ZnInGa3 in P1, #1, cadmium substituting for zinc, 1 in 5 | r²SCAN | substitution energy 0.19 eV
monoclinic Ag2CO3, germanium substituting for carbon, 1 in 6 | LAK (remark: doubtful: it includes the strain energy of another functional's geometry) | substitution energy 0.32 eV
beta-V2O5 in P21/m, Ag substituting for V (4-fold site), 1 in 8 | r²SCAN+D3(BJ) | substitution energy 10.83 eV
Sn3Ge8Si in Cm, #8, arsenic substituting for germanium (site 8 of 8), 1 in 24 | SCAN (remark: doubtful: it includes the strain energy of another functional's geometry) | substitution energy 0.26 eV
Zr3Pt5 in P4/mmm, #123, scandium substituting for zirconium (14-fold site), 1 in 12 | PET-OMat-S (machine-learned potential) | substitution energy -0.15 eV
Cd2ZnSeTe2 in Cm, #8, arsenic substituting for selenium, 1 in 6 | r²SCAN+D3(BJ)+SOC (remark: doubtful: it includes the strain energy of another functional's geometry) | substitution energy 1.85 eV
BaAgSbSe3 in P21/m, Pb substituting for Sb, 1 in 4 | GGA-PBEsol | substitution energy -0.07 eV
CeCoGe3 in I4mm, #107, zirconium substituting for cerium, 1 in 5 | PET-OMat-S (machine-learned potential) | substitution energy 1.58 eV
AgCu2I4 in P-42m, #111, zinc substituting for copper, 1 in 8 | MACE-MPA-0 (machine-learned potential) | substitution energy -1.31 eV
Mg3HgSe4 in P-43m, #215, antimony substituting for selenium, 1 in 16 | r²SCAN | substitution energy 3.17 eV
SnWO5 in C2, #5, bismuth substituting for tin, 1 in 4 | r²SCAN | substitution energy 2.93 eV
YIrO4 in P21/c, #14, sulfur substituting for oxygen (site 1 of 4), 1 in 32 | HSE | substitution energy 2.60 eV